First-principles data

formula  space group  case  theory  remark  net spin moment of the cell [μB]  largest spin moment on one atom [μB]
Y2ScInN4  No. 12  neutral Va(In), periodic cell with 32 atoms  DFT (r2SCAN)  doubtful: the moment doesn't fit the electron count, so bands are partly filled on this k-mesh  2.742  0.322